Calculated properties

crystal & symmetry & system & functional & remark & result \\
\hline
gaseous IrCp(vtms) & - & name: (cyclopentadienyl)(vinyltrimethylsilane)iridium & ωB97X-D3(BJ) & - & Hirshfeld charge on Ir 0.15 e; Hirshfeld partial charge on the cyclopentadienyl (Cp) ligand 0.01 e; Hirshfeld charge on the vinyltrimethylsilane ligand -0.16 e \\
hydroxylated wurtzite ZnO(0001), with 5.6 bridging OH per nm² & - & ordered monolayer of the silanetriol C8H20O3Si (O-H* + R-Si(OH)3 → O-Si(OH)2R* + H2O, R = octyl), 3.7 molecules per nm², 2 per cell & r²SCAN+rVV10 on rev-vdW-DF2 geometries & this kind of calculation missed its lab check; the polar slab has an unscreened field; such changes were mostly too negative; the silanes aren't cross-linked; protons moved, so the layer isn't quite the equation's product; includes a rearrangement of the surface & work function change upon coating (vacuum level shift, no band bending) 2.33 eV \\
amorphous In-Ga-Zn oxide (In:Ga:Zn = 2:1:3) & - & Zn atom (bonded to 4 O at 1.86 to 2.03 Å), defect-free, quenched sample 3 & LAK on r²SCAN geometries & such values missed their lab check; a learned potential made the glass & C_Q(⁶⁷Zn) 25.7 MHz \\
cubic Y2O3 & Ia-3 & Ge on Y's site, charge 0, spin 1/2, on the Y site with 6 O at a mean 2.28 Å, about C3 symmetry, nucleus: Ge with 3 O at 1.89 Å, part of the defect and with the most spin & DD-PBE0 on HSE06 geometries & this charge is never the stable one; the isotropic part lacks core polarization & isotropic ⁷³Ge hyperfine constant -960 MHz; ⁷³Ge dipolar hyperfine constant T (A∥ = a_iso + 2T) -14.7 MHz \\
gas-phase reaction Ru(C2H5)Cp(CO)2 + Si(NH2)(OSiH3)3 → Ru(NH2)Cp(CO)2 + Si(OSiH3)3(CH2CH3) & - & second reactant: a molecular model of an amino group on oxide; surface modeled: silicon oxynitride & ωB97X-D3(BJ) & - & molar activation entropy from infinitely separated reactants along the singlet reaction path at 1 bar and 298 K -252.2 J/(mol K); ΔE_ZPE (singlet TS minus separated reactants) 3.2 kJ/mol \\
Ga-Zn-O in the amorphous phase (Ga:Zn at. ratio 1:5) & - & O atom (bonded to 2 Ga and 2 Zn; to 2 Ga and 1 Zn without the defect; 3.63 Å from the defect) at an O vacancy (charge 0; the missing O was bonded to 1 Ga and 3 Zn; nearest metals Ga at 1.6 Å, Zn at 1.7 Å, Zn at 2.6 Å, Zn at 2.8 Å and Ga at 3.2 Å) & HSE06 on r²SCAN geometries & such values missed their lab check; a learned potential made the glass & ¹⁷O QCC (C_Q) -3.94 MHz \\
an extra W atom in amorphous Zr2Al2O7 & - & mean over cells' lowest sites & r2SCAN & not checked against measurements; a learned potential made the glass; an electronic state is unsure & transition level ε(+1/0) measured from the VBM 3.15 eV \\
GaF₃(01-12), fivefold site & - & reaction GaBr* + F* + HBr(g) → GaBr2* + HF(g) at a top Ga atom (originally bonded to 5 F), 2.01 nm² cell & RPBE//r²SCAN+rVV10 & not checked against measurements; a state may be metastable & ΔE of ligand uptake 0.56 eV \\
low-cristobalite SiO₂(101) carrying 4.9 single (Q³) SiOH groups per 100 Å² & - & reaction Zr-O-H* + InMe3 → Zr-O-InMe2* + CH4 (next cycle's ligand exchange; following O-H* + ZrCl4 → O-ZrCl3* + HCl and then O-ZrCl3* + H2O → O-ZrCl2(OH)* + HCl and then O-ZrCl2(OH)* + H2O → O-ZrCl(OH)2* + HCl and then O-ZrCl(OH)2* + H2O → O-Zr(OH)3* + HCl; the grafted Zr is bonded to one O and one OH of the surface), 1.63 nm² cell & r²SCAN+rVV10 & - & zero-point vibrational energy (ZPVE) correction to the barrier from the adsorbed state -0.05 eV; ZPE correction to the TS energy (relative to separated reactants) 0.00 eV; vibrational zero-point contribution to the adsorption energy ΔE_ads in the pre-reaction complex 0.04 eV \\
wz-AlN:Be,Ti with 8.33% Be and 8.33% Ti as percentages of all cation sites & - & stress-free, one quasi-random Al40Be4Ti4N48 cell, lowest unconstrained path found for polarization reversal in 48 formula units & LDA & not checked against measurements & barrier height for polarization switching 77.0 meV per formula unit \\
gaseous GaMe2(NH3) & - & name: amminedimethylgallium & binary-encounter-Bethe (BEB) theory on G0W0 levels//ωB97X-D3(BJ) & not checked against measurements & peak position of the electron-impact ionization cross section 69 eV \\
hydroxyl-covered anatase TiO₂(001) with a terminal OH density of 4.7 × 10¹⁴ cm⁻² & - & C atom (in C5H9N2, which has no bond to the surface; bonded to 3 H and N; one of 2 alike) of reacted 1,3-dimethylimidazol-2-ylidene (turned into C5H9N2 (with H from the slab, with no bond to the surface)), coverage 0.78 per nm² & r²SCAN ΔSCF on r²SCAN+rVV10 geometries & not checked against measurements; the real surface's full reconstruction is left out; other products may be lower & core-level C 1s binding-energy shift (relative to C bonded to 3 H and N in gaseous IMe) 0.71 eV; initial-state part of the C 1s shift (relative to C bonded to 3 H and N in gaseous IMe) 1.78 eV; final-state (screening) part of the C 1s shift (relative to C bonded to 3 H and N in gaseous IMe) -1.07 eV \\